Simulation summary

DFT-r2SCAN run on Co₄Ni₈Cu (space group C2/m) finished: ⟨q_Bader⟩(Co) = 0.19 e, ⟨q_Bader⟩(Ni) = -0.09 e, ⟨q_Bader⟩(Cu) = -0.04 e
r2SCAN+rVV10 run on SbF₅ (space group I4/m), Sb-121 Mossbauer data finished: Sb isomer shift δ (vs. InSb) = 9.10 mm/s, electric quadrupole interaction parameter eQV_zz for antimony = -15.27 mm/s, Vzz at the Sb nucleus = 34.8 ×10²¹ V/m², quadrupole asymmetry parameter for antimony = 0.00
r2SCAN+rVV10 shifted to the HSE06 gap run on Rb₃HoSb₂Te₆ (space group C2/m) finished: refractive index n for 589 nm light polarised normal to (001) = 3.44, n (E ∥ a, λ = 589 nm) = 5.88, refractive index n along [010] at λ = 589 nm = 6.12
DFT-r2SCAN run on CaSc₅Pd₆ (space group Cmmm) finished: calcium 3d density of states at the Fermi energy per eV per calcium atom = 0.28, scandium 3d density of states at the Fermi energy per eV per scandium atom = 0.70, palladium 4d density of states at the Fermi energy per eV per palladium atom = 0.17